First-principles data

- Cu<sub>3</sub>AuIn<sub>8</sub> (space group No. 89): r2SCAN+SOC (remark: doubtful: it includes the strain energy of another functional's geometry) formation energy per atom -0.08 eV/atom
- Ga<sub>8</sub>Al<sub>2</sub>N<sub>4</sub>As<sub>3</sub>P<sub>3</sub> (space group No. 6): mBEEF (remark: doubtful: it includes the strain energy of another functional's geometry) formation energy per atom -0.29 eV/atom
- Cu<sub>4</sub>AlGa<sub>3</sub>Te<sub>8</sub> (space group No. 5): r2SCAN formation energy per atom -0.37 eV/atom
- Ta<sub>2</sub>Re<sub>3</sub>W<sub>2</sub> (space group No. 8): PET-OMAD-S (machine-learned potential) formation energy per atom -0.10 eV/atom
- Sr<sub>3</sub>Zn<sub>2</sub>Ga (space group No. 164): PBEsol formation energy per atom -0.22 eV/atom
- Al<sub>3</sub>GaS<sub>4</sub>F<sub>4</sub> (space group No. 156): PET-MAD-S 1.6+D3(BJ) (machine-learned potential) formation energy per atom -2.12 eV/atom
- Mg<sub>2</sub>Sc<sub>3</sub>Ag (space group No. 123): vdW-DF3-opt1 (remark: doubtful: it includes the strain energy of another functional's geometry) formation energy per atom -0.12 eV/atom
- MgZrIrAl (space group No. 216): PBEsol formation energy per atom -0.65 eV/atom